Computed values

rubidium manganese chloride (RbMnCl$_{3}$) (P4/mbm), uud spin arrangement; LDA; maximum spin magnetic moment on a single atom: 4.495 μ_B; ΔE vs. the calculation with initially parallel spins: -53.67 meV per Mn atom [expt.: RbMnCl3 (phase not stated): ordered moment = 3.9 μB (for Mn, 4.2 K, from (100)+(003)+(101) magnetic lines, neutron diffraction)]
Ti-W-Al compound TiWAl$_{10}$ (P312), (0001)-plane biaxial strain: +1%; PBEsol (remark: doubtful); maximum spin magnetic moment on a single atom: 0.278 μ_B
manganese selenide (MnSe$_{2}$) (P$\bar{3}$m1), spin-parallel state; LDA; maximum spin magnetic moment on a single atom: 2.640 μ_B [expt.: MnSe2 (cubic, Pa-3): ordered moment = 5 μB (for Mn, 4.2 K)]
magnesium nickel oxide (Mg$_{4}$NiO$_{5}$) (C2/m), uud spin arrangement; TASK; maximum spin magnetic moment on a single atom: 1.666 μ_B